Simulation summary

GAM run on Ga3AlAs2Sb2 (R3m, #160) (remark: without LO-TO splitting) finished: highest zone-center phonon = 329 cm⁻¹
DFT-LDA run on HfIrSb (F-43m, #216), at the lattice parameters of TiIrSb (remark: without LO-TO splitting) finished: highest zone-center phonon = 215 cm⁻¹
r²SCAN+D3(BJ) run on HfZrSe2Te2 (Cm, #8), ε_biax = -3% in the (100) plane (remark: without LO-TO splitting) finished: highest zone-center phonon = 243 cm⁻¹
r²SCAN run on In7As2Sb5 (R3m, #160) (remark: without LO-TO splitting) finished: highest zone-center phonon = 209 cm⁻¹
GGA-PBEsol run on CaScZn4 (Pmmm, #47), ε_biax = +2% in the (001) plane (remark: without LO-TO splitting) finished: highest zone-center phonon = 221 cm⁻¹
HSE run on TaAuCuZn (F-43m, #216) (remark: without LO-TO splitting) finished: highest zone-center phonon = 161 cm⁻¹
r²SCAN+D3(BJ)-ATM run on Ba2Ag2SeTeF2 (P4mm) (remark: without LO-TO splitting) finished: highest zone-center phonon = 260 cm⁻¹
PET-OMAD-S (machine-learned potential) run on Rh5Ru (P4/mmm) (remark: without LO-TO splitting) finished: highest zone-center phonon = 242 cm⁻¹
r²SCAN run on Sc3Si (P63/mmc) (remark: without LO-TO splitting) finished: highest zone-center phonon = 291 cm⁻¹
r²SCAN+D3(BJ) run on CTe2 (Pa-3, #205), P = 3 GPa (remark: without LO-TO splitting) finished: highest zone-center phonon = 1109 cm⁻¹
MACE-MPA-0 (machine-learned potential) run on V2Fe (P-3m1, #164), P = 2.5 GPa (remark: without LO-TO splitting) finished: highest zone-center phonon = 285 cm⁻¹
GGA-PBEsol run on TbFe2B2 (I4/mmm, #139) (remark: without LO-TO splitting) finished: highest zone-center phonon = 616 cm⁻¹